zirconium titanium nitride (ZrTi2N4) [Cmcm, #63] / DFT (r2SCAN) / D_calc: 5.56 g cm⁻³ / signed distance to the hull of all other phases (positive above): 12 meV per atom / E_coh: 6.62 eV/atom / density of states at the Fermi level: 0.06 per eV per atom